According to TM, NbSi (P213) has a density of states within about 0.2 eV of the Fermi level of 0.491 states/eV per atom.
At the r2SCAN+rVV10 level, Be$_2$Hf(11-20) surface (P6/mmm, No. 191) (t$_{film}$ = 3.8 Å) shows a density of states within about 0.2 eV of the Fermi level of 1.011 states/eV per atom.
According to r²SCAN, an atomically thin sheet of SnTiNb$_2$S$_8$ (Cm, No. 8) (1 ML) has a density of states within about 0.2 eV of the Fermi level of 0.390 states/eV per atom.
According to r2SCAN+rVV10, an atomically thin sheet of Co$_2$AsTe$_2$ (P6$_3$/mmc, No. 194) (1 ML) has a density of states within about 0.2 eV of the Fermi level of 0.445 states/eV per atom.
At the MS-B86bl level, a (0001) surface slab of Ta$_2$Nb$_5$ (approx. thickness: 13 Å, orientation: {111} (parent cubic basis)) shows a density of states within about 0.2 eV of the Fermi level of 1.200 states/eV per atom.
At the LDA level, an atomically thin sheet of HfTi$_2$Te$_6$ (P-31m, No. 162) (4-layer) shows a density of states within about 0.2 eV of the Fermi level of 0.498 states/eV per atom.
According to r²SCAN, SrNiCu$_2$(11-20) surface (R3m, No. 160) (t$_{film}$ = 8.2 Å) has a density of states within about 0.2 eV of the Fermi level of 0.451 states/eV per atom.
At the r2SCAN+rVV10 level, the (110) surface of Ta3Au (P4/mmm) (4.8 Å film) shows a density of states within about 0.2 eV of the Fermi level of 0.960 states/eV per atom.
According to GGA-PBEsol, manganese aluminum(101) surface (P4/mmm, No. 123) (t$_{film}$ = 12.8 Å) has a density of states within about 0.2 eV of the Fermi level of 0.691 states/eV per atom, a spin polarisation near the Fermi level of -40.15 % and a largest spin moment on one atom of 2.747 μB.
According to rVV10, an atomically thin sheet of ZrVSnSe$_6$ (Cm, No. 8) (2-layer) has a density of states within about 0.2 eV of the Fermi level of 0.471 states/eV per atom and a largest spin moment on one atom of 1.151 μB.
According to HSE, Mn$_5$ZnGa$_2$ (I4/mmm, No. 139) has a density of states within about 0.2 eV of the Fermi level of 0.346 states/eV per atom, a spin polarisation near the Fermi level of -28.79 % and a largest spin moment on one atom of 3.663 μB.
At the HSE level, Hf$_2$CuSi$_4$(001) surface (Cmcm, No. 63) (t$_{film}$ = 7.3 Å) shows a density of states within about 0.2 eV of the Fermi level of 0.336 states/eV per atom.
According to v2-sregTM, a (10-10) film of Ca3IrAl3Si2 (about 12 Å thick (on the ordered crystal's own axes), with Sr for the outermost Ca) has a density of states within about 0.2 eV of the Fermi level of 0.597 states/eV per atom.
At the r²SCAN level, a (110) surface slab of TiAu$_2$Al (approximately 9 Å thick, with Tl on the outermost Al sites) shows a density of states within about 0.2 eV of the Fermi level of 0.665 states/eV per atom.
According to r²SCAN, the (0001) surface of ZrZn3 (P63/mmc) (10.8 Å film) has a density of states within about 0.2 eV of the Fermi level of 0.592 states/eV per atom.
At the r²SCAN level, the (010) surface of Sr2PdAuIn4 (Amm2) (4.6 Å film) shows a density of states within about 0.2 eV of the Fermi level of 0.748 states/eV per atom.
According to r²SCAN, a (110) surface slab of Y$_2$RuCo (approximately 7 Å thick, with Pt on the outermost Co sites) has a density of states within about 0.2 eV of the Fermi level of 0.592 states/eV per atom and a largest spin moment on one atom of 1.579 μB.
According to GGA-PBEsol, VTaO$_4$(001) surface (P2$_1$/c, No. 14) (t$_{film}$ = 10.0 Å) has a density of states within about 0.2 eV of the Fermi level of 0.246 states/eV per atom, a spin polarisation near the Fermi level of 99.95 % and a largest spin moment on one atom of 1.609 μB.
According to HSEsol+SOC, TaCu$_2$Zn$_3$(110) surface (P4/mmm, No. 123) (t$_{film}$ = 8.0 Å) has a density of states within about 0.2 eV of the Fermi level of 0.356 states/eV per atom.
At the HSE level, Au$_6$GeBi$_2$ (P-3m1, No. 164) shows a density of states within about 0.2 eV of the Fermi level of 0.249 states/eV per atom.
According to LDA (VWN), hcp cobalt(0001) surface (t$_{film}$ = 13.9 Å) has a density of states within about 0.2 eV of the Fermi level of 0.902 states/eV per atom, a spin polarisation near the Fermi level of -59.54 % and a largest spin moment on one atom of 1.694 μB.
At the GGA-PBEsol level, Ni$_3$Sn(100) surface (I4/mmm, No. 139) (t$_{film}$ = 7.5 Å) shows a density of states within about 0.2 eV of the Fermi level of 1.194 states/eV per atom.
According to rev-vdW-DF2, V$_9$Mo$_2$(110) surface (C2/m, No. 12) (t$_{film}$ = 11.9 Å) has a density of states within about 0.2 eV of the Fermi level of 1.358 states/eV per atom.
According to LDA, Hf$_4$IrAs(101) surface (P4/mcc, No. 124) (t$_{film}$ = 4.2 Å) has a density of states within about 0.2 eV of the Fermi level of 1.044 states/eV per atom.